We ran r2SCAN+rVV10 on protactinium vanadium oxide (PaV3O6) (R3, rhombohedral) and found that its net moment is 0.20 μB/atom. We ran r2SCAN on calcium zirconium oxide (Ca2Zr3O8) (C2/m, monoclinic) and found that its density is 4.30 g/cm³, its energy above competing phases is 59 meV/atom and its cohesive energy is 6.95 eV/atom. We ran r2SCAN on BaO3 (Aea2) and found that its shear modulus is 18 GPa and its Young's modulus is 49 GPa. We ran r2SCAN on titanium tungsten carbide (Ti3WC4) (I4/mmm, tetragonal) and found that its calculated band gap is 0.00 eV.